Calculated properties

Task: estimate the hybrid DFT (HSE06) result for Br on S's site in K2ZnSb(SH)S3 (space group P-1) (site 2i at 0.01 0.8 0.29).
Answer: (+/0) charge transition level above the VBM 2.09 eV, (+/0) charge transition level below the CBM 1.60 eV, (0/−) charge transition level above the VBM 2.33 eV and (0/−) charge transition level below the CBM 1.36 eV

Task: estimate the r2SCAN with HSE06 band edges result for Be on Al's site in calcium ferrite-type MgAl2O4 (space group Pnma) (site 4c at 0.09 0.25 0.9) (remark: further charges may be stable).
Answer: (0/−) charge transition level above the VBM 1.85 eV and (0/−) charge transition level below the CBM 5.29 eV

Q: What does r2SCAN with HSE06 band edges give for the Al_{Si} defect in Cu2ZnSiTe2S2 (space group C2)?
A: The (0/−) charge transition level above the VBM is 0.08 eV and the (0/−) charge transition level below the CBM is 1.70 eV.

Q: What does r2SCAN with HSE06 band edges give for the C_{As} defect in ordered AlSb0.125As0.875 (space group F-43m) (site 24g at 0.5 0.25 0.25)?
A: The (0/−) charge transition level above the VBM is 0.08 eV and the (0/−) charge transition level below the CBM is 1.57 eV.